According to LAK, WMo3Se2Te6 in P3m1 (remark: doubtful: the gap is so narrow that the bands may be crossed or inverted) has a theoretical band gap of 0.12 eV. At the PET-OMat-S (machine-learned potential) level, AlGa2N3 in Imm2 (+1% biaxial strain in the (001) plane) shows an energy relative to the unstrained cell of 1.888 meV/atom and a mean in-plane stress, positive in tension of 2.626 GPa. According to PBE, ordered NiGe0.25Si0.75 in R3 (biaxially strained by -1% in the (0001) plane) has a volume of 11.9 Å³/atom. According to MACE-MPA-0 (machine-learned potential), AgCu2Sb in P3m1 (+1.5% [11-20] uniaxial strain) has an energy relative to the unstrained cell of -6.005 meV/atom and a uniaxial stress, positive in tension of 0.093 GPa. According to PET-OMat-S+D3(BJ) (machine-learned potential), chalcopyrite CdSiAs2 has a volume of 23.8 Å³/atom. At the GFN1-xTB (tight binding) level, PbSi6C5Ge2 in R3m shows a volume of 15.5 Å³/atom. At the HSE06@PBE level, a sheet of InSe shows an electron affinity of 4.34 eV. According to PET-OMat-S (machine-learned potential), Mn3Co6Al2Sb in P-3m1 has a volume of 12.2 Å³/atom. According to r2SCAN, Ir4Mn3Al in Im-3m has a density of states within about 0.2 eV of the Fermi level of 0.616 states/eV per atom, a spin polarisation near the Fermi level of 98.83 % and a largest spin moment on one atom of 3.624 μB. According to PET-OMat-S (machine-learned potential), KFeSe2 in C2/c (biaxially strained by +1.5% in the (001) plane) (remark: not the ground state) has an energy relative to the unstrained cell of 1.013 meV/atom and a mean in-plane stress, positive in tension of 0.381 GPa. According to PBEsol, Ge3Sn in P21/m (-0.8% biaxial strain in the (001) plane) has a volume of 25.4 Å³/atom. At the PBE level, RbAu in Pm-3m (biaxially strained by +0.75% in the (001) plane) shows an energy relative to the unstrained cell of 0.258 meV/atom and a mean in-plane stress, positive in tension of 0.173 GPa. According to rigid-ion Morse (force field), ordered Sn0.5Si0.5O2 in Cmmm (biaxially strained by -3% in the (001) plane) has a volume of 9.7 Å³/atom. At the r2SCAN level, Ta2O5 in Pmmn shows a formation energy of -3.07 eV/atom. In experiments on Ta2O5 (phase not stated), the formation enthalpy is -2100 kJ/mol (298 K). According to PBEsol, TiSiC2 in R3m (+2% biaxial strain in (0001), no Poisson relaxation) has a mean distance to the nearest neighbour of 1.949 Å, a shortest distance from Ti to its first shell of neighbours of 2.015 Å and a longest distance from Ti to its first shell of neighbours of 2.079 Å. According to PBE, TaNbO4 in Cmmm has a density of states within about 0.2 eV of the Fermi level of 0.503 states/eV per atom. At the PBE level, RuCo11 in Pmm2 shows a theoretical band gap of 0.00 eV. According to r2SCAN, CdZnS2 in Ima2 (-1.5% biaxial strain in the (100) plane) has a lattice constant a of 8.079 Å, a lattice constant b of 7.884 Å, a lattice constant c of 11.07 Å, a density of 4.560 g/cm³, a mean distance to the nearest neighbour of 2.372 Å and a shortest distance from S to its first shell of neighbours of 2.299 Å. At the PBE+U level, Gd2CuGe2O8 in Cm shows a formation energy of -2.68 eV/atom. At the PET-MAD-S 1.6 (machine-learned potential) level, B2 RuAl in Pm-3m (-1.2% uniaxial strain along [110]) shows an energy relative to the unstrained cell of 1.820 meV/atom and a uniaxial stress, positive in tension of -3.595 GPa. At the PET-MAD-S 1.6 (machine-learned potential) level, RbLaAl2Ge2 in Pmm2 shows a shear modulus (Hill average) of 35.70 GPa and a Young's modulus (Hill average) of 87.41 GPa. According to PBEsol, β-BeO (+2% biaxial strain in (001), no Poisson relaxation) has a mean distance to the nearest neighbour of 1.635 Å, a shortest distance from O to its first shell of neighbours of 1.635 Å and a longest distance from O to its first shell of neighbours of 1.698 Å. At the PBE level, ordered Na0.5Li0.5Ta0.5Nb0.5O3 in R3 (+2.4% [0001] uniaxial strain) shows an energy relative to the unstrained cell of 0.281 meV/atom and a uniaxial stress, positive in tension of 0.591 GPa. According to PBEsol, TiRh in Pm-3m (with the lattice vectors of MnRh) has a theoretical band gap of 0.00 eV. As measured, unstrained TiRh (phase not stated) has a band gap of 0 eV (a metal, no gap).